DFT results

Compound	System	Theory	Shortest nonbonded H···Cl distance between adsorbate H and surface Cl [Å]
EtOH adsorbed on Si(100)-(2×1), with one Cl on each dimer atom	molecular adsorbate, areal density 0.85 nm⁻²	r2SCAN+rVV10	2.85